Ga1 N1, Cu$_{\mathrm{Ga}}$, spin magnetic moments of 2 and 1 μB in charge states 0 and -1, respectively by HISS (remark: such values missed their lab check) → relaxation energy in charge state 0, from the equilibrium geometry of charge state -1 0.50 eV, Huang–Rhys factor for lattice relaxation after the charge-state change -1 → 0, evaluated in charge state 0 16, accepting-mode phonon energy ħΩ for charge state 0, along the 0/-1 configuration coordinate 24 meV, relaxation energy in charge state -1, from the equilibrium geometry of charge state 0 0.76 eV, Huang–Rhys factor for lattice relaxation after the charge-state change 0 → -1, evaluated in charge state -1 21, accepting-mode phonon energy ħΩ for charge state -1, along the 0/-1 configuration coordinate 32 meV
m-HfO$_2$, B$_{\mathrm{i}}$, spin magnetic moments of 0 and 1 μB in charge states -1 and -2, respectively by DD-r²SCAN (remark: a lower electronic state was found; one charge is never the lowest (negative U); such values missed their lab check) → relaxation energy in charge state -1, from the equilibrium geometry of charge state -2 1.59 eV, Huang–Rhys factor for lattice relaxation after the charge-state change -2 → -1, evaluated in charge state -1 46, accepting-mode phonon energy ħΩ for charge state -1, along the -1/-2 configuration coordinate 31 meV, accepting-mode phonon energy ħΩ for charge state -2, along the -1/-2 configuration coordinate 34 meV